Calculated properties

Calculations on As substituting for O in α-Al2O3 (net spin 1 μB at charge +2 and 0 μB at charge +1) with DD-r2SCAN (remark: one charge is never the lowest (negative U)) yield a mass-weighted lattice relaxation ΔQ between the +2 and +1 charge states of 2.34 amu^½ Å and a maximum ionic displacement between the +2 and +1 charge states of 0.18 Å.
Calculations on the homogeneous gas-phase protolytic reaction between SiHCl3 and CH3CH2OH producing SiCl3OCH2CH3 and H2 with ωB97X-D3(BJ) yield a ΔrS(298 K, 1 bar) of -45.3 J/(mol K) and a vibrational zero-point term in ΔrH of -18.8 kJ mol⁻¹.
With PBEsol ΔSCF on r2SCAN geometries, we obtain for an Y–vacancy defect pair (Y_Zr–V_O) in zircon (ZrSiO4) (charge -1, atom: O with 1 Si at 1.61 Å, 1 Zr at 2.20 Å and 1 Y at 2.24 Å, 2.2 Å from the defect) (remark: such values missed their lab check) an O 1s core-level shift relative to the perfect crystal of -0.56 eV.
Calculations on a Zn atom (bonded to 4 O at 1.89 to 2.02 Å) (the higher in coupling of 2 such) in amorphous In-Ga-Zn oxide (In:Ga:Zn = 2:3:1) (defect-free, quenched sample 6) with HSE06 on r2SCAN geometries (remark: such values missed their lab check; a learned potential made the glass) yield a ⁶⁷Zn quadrupole coupling constant (C_Q) of 21.7 MHz.
With r2SCAN on HSE06 geometries, we obtain for a Cu–Na defect pair (Cu_Zn–Na_Zn) in zincite (ZnO) (charge -1, spin 1/2, about Cs symmetry, nucleus: Zn with 4 O at 1.92 to 1.98 Å, 3.2 Å from the atom with the most spin, mean of 2 alike) (remark: the isotropic part lacks core polarization) an isotropic part of the zinc-67 hyperfine coupling of -4.09 MHz and a b(⁶⁷Zn) (hyperfine convention A∥ = a + 2b) of -0.56 MHz.
Calculations on the gas-phase dissociation ZrPh(OMe)3⁻ → Zr(OMe)3 + Ph⁻ with ωB97M-V//ωB97X-D3(BJ) (remark: not checked against measurements; the ion is at best metastable) yield a dissociation energy D_0 of 2.27 eV.
With PBE0-D3(BJ)/SMD//B3LYP-D4, we obtain for the aqueous oxidation of the Ge-Si bond of GeH(SiH3)(OH)-SiH3 (a cluster model of SiGe) by H2O2 with F⁻ (3 further explicit waters, etchant at 1 mol/L, its parts already together, multistep oxidation) (remark: this method missed its lab check; the change with temperature is unreliable; ωB97M-V's barriers for Ge and SiGe are far above those from measured etch rates) a per-bond log10 TST rate (rate in s⁻¹) for 1 M preassociated etchant at T = 80 °C of -0.8.
With rev-vdW-DF2, we obtain for atomic H on the Al-terminated θ-CuAl2(001) surface (1.4 H atoms/nm², most stable site) a frozen-host frequency of the lowest-lying of the three vibrational modes of the hydrogen atom of 359 1/cm, a vibrational wavenumber of H in the frozen host (intermediate mode of three) of 454 1/cm and a wavenumber ν̃ of the highest of three localised hydrogen vibrations in a static lattice of 1699 1/cm.
Calculations on the reaction Zr(acac)* + F* + Hacac(g) → Zr(acac)2* + HF(g) at a top Zr atom (originally bonded to 6 F; already out on the surface, 6.4 Å from its lattice site) on surface-fluorinated monoclinic ZrO2(-111) (F coverage: 18.0 atoms/nm²) (in a rebuilt form of the surface, 1.33 nm² cell) with ωB97M-V//r2SCAN+rVV10 (remark: not checked against measurements; includes a rearrangement of the surface; the last uptake includes an O atom's return to its site; the surface has many rebuilt forms, and lower ones may exist; the surface is metastable, as it has a lower form) yield a reaction energy of the ligand's uptake of -0.85 eV.
With PBEsol on HSE06 geometries, we obtain for an O vacancy with added 2 Cl (charge +2; 1.2 Å into the amorphous InGaZnO4 from the interface; nearest its centre are Cl at 1.0 Å, Cl at 2.0 Å and O at 2.0 Å) in a stack of amorphous Al2O3 on an amorphous InGaZnO4 substrate (remark: atoms' shifts narrowly missed their lab check; one small model of the interface; includes a wider rearrangement of the stack) a defect-induced initial-state ΔEB(O 1s) for one atom at a distance of 3.2 Å from the defect center of 0.16 eV, a defect-induced initial-state ΔEB(O 1s) for one atom at a distance of 3.3 Å from the defect center of 0.46 eV, a defect-induced initial-state ΔEB(Zn 2p) for one atom at a distance of 3.4 Å from the defect center of 0.40 eV, a defect-induced initial-state ΔEB(Al 2p) for one atom at a distance of 3.5 Å from the defect center of 0.26 eV, a defect-induced initial-state ΔEB(O 1s) for one atom at a distance of 3.6 Å from the defect center of -0.19 eV and a defect-induced initial-state ΔEB(O 1s) for one atom at a distance of 3.7 Å from the defect center of 0.19 eV.
Calculations on the reaction Si3H8* → SiH3SiH2* + SiH3* on Si-terminated CoSi2(111) precovered with 2.7 Me-amd per nm² (1.49 nm² cell, Me-amd: N,N'-dimethylacetamidinate) with harmonic transition-state theory on rev-vdW-DF2 (remark: this method missed its lab check on clean surfaces' barriers; the layer has a lower arrangement that the search missed; the barrier may be too high, as the path starts above the reactants' lowest state; the layer rearranges into a higher form than its reference, and a lower one may exist) yield a log10 of the forward rate constant in s⁻¹ at 200 °C of -0.8, a log10 of the forward rate constant in s⁻¹ at 300 °C of 1.3, a log10 of the forward rate constant in s⁻¹ at 400 °C of 2.9 and a log10 of the probability of reaction per impinging gas molecule at 300 °C, provided the layer does not block it of -11.4.
Calculations on the initially bare monoclinic WO3 (001) surface at a HCl coverage of 3.7 nm⁻² (1.08 nm² cell) with HSE06//r2SCAN+rVV10 yield a HOMO level of the slab's upper half relative to vacuum of -8.91 eV and a lowest empty level of the top half of the slab, measured from vacuum of -6.50 eV.
With HSE06 hybrid DFT, we obtain for oxygen vacancy near the HfO2/Ge(001) interface (0.4 Å into the amorphous HfO2 from interface 1, the upper (001) face of Ge against HfO2, at a site bonded to 2 Ge + 1 Hf) (remark: one site in one model; the carrier is trapped on other atoms nearby) a net spin polarization N↑ − N↓ in charge state +1 of 1 μB, a shortest distance between neighbouring atoms across the vacancy, Ge-Hf, charge state +1 of 3.61 Å and a maximum Hirshfeld spin moment on a single atom (Ge), charge state +1 of 0.42 μB.
Calculations on gaseous GeH(NH2)2 (name: diamidohydridogermanium) with G0W0@ωB97X-D3(BJ)//ωB97X-D3(BJ) (remark: not checked against measurements) yield a negative of the energy of occupied level 7 relative to vacuum, counted from the highest, degenerate levels grouped of 12.8 eV, a negative of the energy of occupied level 8 relative to vacuum, counted from the highest, degenerate levels grouped of 13.4 eV, a negative of the energy of occupied level 9 relative to vacuum, counted from the highest, degenerate levels grouped of 16.3 eV, a negative of the energy of occupied level 10 relative to vacuum, counted from the highest, degenerate levels grouped of 16.7 eV, a negative of the energy of occupied level 11 relative to vacuum, counted from the highest, degenerate levels grouped of 17.6 eV and a negative of the energy of occupied level 12 relative to vacuum, counted from the highest, degenerate levels grouped of 26.2 eV.
With HSE06 hybrid DFT, we obtain for interstitial Pt in cubic Y2O3 [Ia-3] (in the lowest form on its migration path) (remark: not checked against measurements) a defect relaxation volume for q = 0 of 21.7 Å^3.
Calculations on the etch step Cl2(g) → Cl (on 1 Hf and 1 O) + Cl (on 2 Hf), with the surface's Hf-O formed, and Hf-O parted (Cl2 breaking its Cl-Cl bond) on bare m-HfO2(001) surface (1.06 nm² cell) with RPBE//r2SCAN+rVV10 (remark: not checked against measurements; a barrierless path may exist; a higher saddle may lie on the way; the saddle covers only a later part of the step; the saddle may be that of another motion; the surface is metastable, as it has a lower form) yield an activation energy from the initial state of -0.02 eV, an energy of the transition state relative to the isolated reactants of -0.39 eV and an overall barrier (largest rise from any state to a later one) of 0.00 eV.
Calculations on one Si atom on suspended monolayer h-BN containing a six-atom single-ring pore edged by 6 atoms, each terminated with one H with rev-vdW-DF2 on r2SCAN+rVV10 geometries (remark: barely checked against measurements; a lower state that displaces an atom of the sheet isn't counted) yield an E_ads at the preferred site (vs. isolated atom, > 0 if bound) of 1.20 eV and a deepest-site energy referenced to an adatom on the defect-free sheet of -0.43 eV.
Calculations on Sn on C's site next to interstitial C in C [Fd-3m] (charge -2, Cs symmetry, local vibrational mode: the 3rd highest of 6 found about its light atoms, mostly of atoms other than the defect's C) with HSE06 at r2SCAN's lattice (remark: the defect has a further local mode, which wasn't calculated) yield a harmonic frequency of 1526 1/cm.
With HSE06 hybrid DFT, we obtain for a Ga–Mn defect pair (Ga_Si–Mn_i) in c-Si (charge +1, spin 5/2, about C3v symmetry, nucleus: Si with 4 Si at 2.35 to 2.36 Å, 4.48 Å from the atom with the most spin, mean of 6 alike) a net spin within the atom's Voronoi cell of 0.007 electrons, a Ns↑ − Ns↓ in the atom's PAW sphere of 0.001 electrons, a site-projected net spin of p character (PAW sphere) of 0.001 electrons and a Nd↑ − Nd↓ in the atom's PAW sphere of 0.001 electrons.
With LAK on r2SCAN geometries, we obtain for an O atom (bonded to 1 In and 2 Ga; 2.77 Å from the defect) at an O vacancy (charge +2; the missing O was bonded to 1 In and 2 Ga; nearest metals Ga at 2.4 Å, In at 2.5 Å, Ga at 2.5 Å, Zn at 2.9 Å and Zn at 3.3 Å) in amorphous In-Ga-Zn-O (In:Ga:Zn = 1:3:2) (remark: such values missed their lab check; a learned potential made the glass) an electric quadrupole coupling constant C_Q of the O-17 nucleus of 5.61 MHz.
Calculations on a surface O atom (bonded to Ir, and to C of the adsorbate; 0.7 Å above the adsorbate-free surface's top heavy atom) beside reacted Co(CO)3(NO) (split into C2CoNO3 (on Ir) and CO (on Ir and O)) on p(2×2)-O/Ir(111) (0.25 ML, fcc hollow) (coverage 0.98 per nm²) with PBEsol ΔSCF on r2SCAN+rVV10 geometries (remark: its lab check passed, but had no case like this; other products may be lower) yield an O 1s BE (vs. EF, one-point calibration to experiment) of 530.87 eV.
Calculations on the decomposition of SiHCl3* to SiCl3* + H* over silicon-terminated Mo3Si(110) with preadsorbed nitrogen (11.8 atoms/nm²) (1.35 nm² cell) with RPBE//rev-vdW-DF2 (remark: the surface itself rearranges; the layer rearranges into a lower form than its reference; the layer rearranges into a higher form than its reference, and a lower one may exist; the layer has a lower arrangement that the search missed; counts from the reactant's rearranged layer; may include a further rebuilding of the surface) yield a transition-state energy relative to the separately adsorbed products of 1.98 eV.
With r2SCAN meta-GGA, we obtain for a Zn atom (neighbours O at 1.91, 2.01 and 2.05 Å; H at 1.67 Å; nearest metal Zn at 2.66 Å; 1.67 Å from the defect) at an O vacancy with one H 4.0 Å away (charge -1; as H on metal; the missing O was bonded to 2 In and 2 Zn; the metals nearest to the vacant site are In at 1.3 Å, In at 1.7 Å, In at 2.8 Å, Zn at 3.8 Å and Ga at 3.8 Å) in amorphous In-Ga-Zn oxide (In:Ga:Zn = 3:1:2) (remark: not checked against measurements; a learned potential made the glass; metals trap two of the electrons, and in HSE06 such forms are almost never as stable as charge +1; without the cell's charged background, about 0.2 eV higher per unit of positive charge; with the core hole its sign may differ) an initial-state Zn 1s core-level binding energy shift relative to the Zn average in the defect-free film of 0.54 eV and a ΔEB(Zn 1s, initial state) with respect to the same site in the defect-free cell of 0.42 eV.
With PW6B95-D3(BJ)//ωB97X-D3(BJ), we obtain for the gas-phase abstraction MoH2(EtCp)2 + CH3 → MoH(EtCp)2 + CH4 (remark: the same calculation in ωB97M-V missed its lab check on activation energies) a ΔH‡(298 K) relative to separated reactants on the doublet surface of -1.6 kJ mol⁻¹.